DFT results

Compound; Space group; Functional; Remark; Total magnetic moment per atom [μ_B/atom]
CsVMoO6; Imma; r2SCAN meta-GGA; -; 0.00
SrMgP2Se6; P-31c; HSEsol; -; 0.00
SiH2; Cmcm; DFT (PBE); -; 0.00
(H3O)Cl3·H2O; Cm; r2SCAN meta-GGA; -; 0.00
SmMoTe5; P-1; r2SCAN meta-GGA; 4f moments left out; 0.00
Li2AgO2; C2/m; HSE06 hybrid DFT; -; 0.00
LiMn2O4; Pm; r2SCAN+U; the magnetic order is undecided; 1.00
LiAlSe2; Pna21; r2SCAN meta-GGA; -; 0.00
SrMo6Se2S6; R-3; r2SCAN meta-GGA; the magnetic order is undecided; 0.11
Ni3In2O6; C2/m; r2SCAN+U; -; 0.00
KRh2Te2; I4/mmm; r2SCAN+rVV10; -; 0.00
VMnNi6; P4/mmm; r2SCAN+rVV10; -; 0.65
Zn2PtO4; Imma; r2SCAN meta-GGA; -; 0.00
KCuZnF6; R-3; r2SCAN meta-GGA; -; 0.00
orthorhombic LaTaO4; -; HSE06 hybrid DFT; -; 0.00
Cu2SiS3; Cmc21; r2SCANh; -; 0.00
SrCaSe2; R-3m; r2SCAN+rVV10; -; 0.00
Ba3Dy4O9; R32; HSE06 hybrid DFT; 4f moments left out; 0.00
Co3Ni2Pt; C2/m; r2SCAN meta-GGA; -; 1.24
LaFe3Ge; Cm; r2SCAN meta-GGA; the magnetic order is undecided; 1.47
Lu2CoAl3; P63/mmc; r2SCAN meta-GGA; -; 0.00
HCl3O5; P1; r2SCAN+D4; -; 0.00
Li2NiCu3Ge2; P4/nmm; r2SCAN meta-GGA; -; 0.00
LiYbAs; P63/mmc; DFT (PBE); -; 0.00
LiGeSiN3; Cc; DFT (PBE); -; 0.00
BaMg2Rh2; I4/mmm; r2SCAN meta-GGA; -; 0.00
Ba2InO3F; P4/nmm; r2SCAN meta-GGA; -; 0.00
zinc-blende CdS; F-43m; r2SCANh; -; 0.00
K2Cu3O6; C2/m; r2SCAN meta-GGA; -; 0.09
cubic YHO; F-43m; r2SCAN meta-GGA; -; 0.00
LiAlSi2O6; P21212; r2SCAN meta-GGA; -; 0.00
FeZnSb; F-43m; r2SCAN meta-GGA; -; 0.00